Simulation summary

bilayer of ZrSSe (S-Zr-Se from the bottom) on ZrSSe (Se-Zr-S from the bottom) with its upper layer shifted 1/6 of the cell's long diagonal from AcB BaC stacking, sites lettered from the bottom, anions in capitals, AcB CbA is at 1/3 by r2SCAN+rVV10 (remark: not checked against measurements) → energy relative to AcB CbA stacking 29.77 meV per unit cell, interlayer spacing between the facing atomic planes 3.360 Å